First-principles data

[r²SCAN+rVV10] WC-type HfS (101̄0) (space group P6̄m2): surface energy = 2.00 J m⁻²
[r²SCAN] tetragonal Tb₂TiAl₉ (112) (space group P4/mmm): surface energy = 1.32 J m⁻²
[r²SCAN] hexagonal GdPdIn (112̄1) (space group P6̄2m): surface energy = 1.10 J m⁻²
[r²SCAN] orthorhombic InBF₄ (102) (space group Pnma): surface energy = 0.09 J m⁻²
[r²SCAN+U] tetragonal MgFeGaO₄ (110) (space group P4₁22): surface energy = 1.52 J m⁻²
[r²SCAN] Ca4GeN4 (space group P21/c), (001) surface: surface energy = 0.99 J m⁻²
[r²SCAN] rhombohedral Pd₁₂Cu₆Sb (213̄1) (space group R3̄): surface energy = 1.50 J m⁻²
[r²SCAN] Ba3P2 (space group I-42d), (101) surface (remark: may be polar): surface energy = 0.51 J m⁻²
[r²SCAN] orthorhombic TiTaSi (130) (space group Fddd): surface energy = 2.62 J m⁻²
[r²SCAN+rVV10] orthorhombic Cs₂GeTe₄ (110) (space group Pnma): surface energy = 0.33 J m⁻²
[r²SCAN] aeschynite-type CaNb₂O₆ (110): surface energy = 1.06 J m⁻²
[r²SCAN] orthorhombic Y₃Sn₄ (001) (space group Cmcm) (remark: perhaps lowered by a distortion): surface energy = 0.82 J m⁻²
[PBEsol] triclinic Cu₃Nb₂O₈ (010) (space group P1̄): surface energy = 0.63 J m⁻²
[r²SCAN] rhombohedral CoSi₁₅N₃₂ (022̄1) (space group R3̄): surface energy = 2.36 J m⁻²
[r²SCAN] cubic UNi₄Pt (211) (space group F4̄3m): surface energy = 2.27 J m⁻²
[r²SCAN] orthorhombic Mg₅Al₂ (021) (space group Ibam): surface energy = 0.81 J m⁻²
[r²SCAN] monoclinic Pd₈Au₂Hg (010) (space group C2/m): surface energy = 1.51 J m⁻²
[r²SCAN] tetragonal UCo₂Si₂ (001) (space group I4/mmm): surface energy = 1.99 J m⁻²
[r²SCAN+rVV10] triclinic Ag₂CdGeTeSe₃ (010) (space group P1) (remark: may be polar): surface energy = 0.43 J m⁻²
[r²SCAN+rVV10] HfTi3 (space group P6/mmm), (11-21) surface: surface energy = 2.28 J m⁻²
[r²SCAN] tetragonal PbLaO (101) (space group P4/nmm): surface energy = 0.67 J m⁻²
[r²SCAN] Hf5Zr3N2 (space group C2/m), (11-1) surface: surface energy = 1.96 J m⁻²
[r²SCAN] orthorhombic VCrC (120) (space group P2₁2₁2): surface energy = 2.87 J m⁻²
[r²SCAN] rhombohedral BiNi₄O₈ (011̄2) (space group R3̄m): surface energy = 0.64 J m⁻²